First-principles data

1. TaW (Cmme), (010) surface, 11.5 Å film: r2SCAN mean NN distance 2.740 Å, film thickness t from the outermost nuclear positions 9.248 Å, shortest interatomic distance d$_{min}$ 2.683 Å